r²SCAN predicts that CaZn2AlSi (I-4m2) has an E_form of -0.30 eV per atom. rVV10 gives a neutral Mg vacancy (site 1 of 3) in Mg3CdSn2O6 (Pm) (24-atom cell, from the pure elements) an E_form of 4.05 eV. r2SCAN+D3(BJ) predicts that neutral antisite aluminum on the arsenic sublattice (site 2 of 6) in GaAl6As6Sb (Cm) (42-atom cell, μ_i = μ_i(pure element)) (remark: doubtful: it includes the strain energy of another functional's geometry) has an E_form of 4.07 eV. r²SCAN gives a (100)-oriented ScAsTe surface (P4/nmm) (slab thickness = 5.8 Å) a vacuum work function of 4.72 eV. MACE-MPA-0 (machine-learned potential) gives Cr substituting for Mo in ZrWMo2S8 (P-6m2) (1 in 6) (remark: doubtful: it includes the strain energy of another functional's geometry) a ΔE_sub of 1.22 eV. HSE06 gives a neutral fluorine monovacancy in cerium fluorosulfide (CeSF) (P4/nmm) (24 atoms per supercell) (remark: doubtful: the cells may be in different spin or electronic states, so their differences needn't come from the stated change) an average DOS within approximately ±0.4 eV of the Fermi level of 0.060 states/eV per atom, a DOS spin polarization near E_F of 56.36 % and a largest local spin magnetic moment μ_spin of 0.985 Bohr magnetons. LDA predicts that BaSr3Ni2H8 (Amm2) (remark: doubtful: it includes the strain energy of another functional's geometry) has an E_form of -0.48 eV per atom. HSE06 predicts that a substitutional cadmium impurity at the silicon site in SrSi2-type barium disilicide (x_Cd = 12.5%) has a theoretical E_LUMO − E_HOMO of 0.099 eV. PET-MAD-S 1.6 (machine-learned potential) gives a (100)-oriented TaNbSn surface (I4mm) (slab thickness = 12.3 Å) a surface energy per unit area of 2.27 J/m^2. PBEsol gives Co17NiP9 (Cm) an average DOS within approximately ±0.4 eV of the Fermi level of 0.958 states/eV per atom, a DOS spin polarization near E_F of -46.75 % and a largest local spin magnetic moment μ_spin of 0.913 Bohr magnetons. SevenNet-l3i5 (machine-learned potential) gives monoclinic Li2ZrO3 (C2/c) an E_form of -2.70 eV per atom. Measurements on it find a formation enthalpy of -1762.3 kJ/mol (298 K). MACE-MPA-0+D3(BJ) (machine-learned potential) gives HfSeH2 (R-3m) a G_Hill of 37.47 GPa, a polycrystalline Young's modulus (Hill) of 92.05 GPa, an elastic tensor component C11 of 216.7 GPa, an elastic tensor component C12 of 74.60 GPa, an elastic tensor component C13 of 11.45 GPa and an elastic tensor component C33 of 44.80 GPa. BEEF-vdW predicts that neutral antisite vanadium on the magnesium sublattice (site 2 of 3) in Mg3VO4 (P2/c) (32-atom cell, μ_i = μ_i(pure element)) (remark: doubtful: it includes the strain energy of another functional's geometry) has an E_form of 2.36 eV. HSE06+D3(BJ) gives TaMo3S4Se4 (Pm) an average DOS within approximately ±0.4 eV of the Fermi level of 0.202 states/eV per atom. LAK predicts that a substitutional beryllium impurity in aluminum (Al) (I4/mmm) (1 out of 36) (remark: doubtful: it includes the strain energy of another functional's geometry) has a ΔE_sub of 0.66 eV. LDA gives NiPt2AgCu4 (Pmm2) an average DOS within approximately ±0.4 eV of the Fermi level of 0.714 states/eV per atom.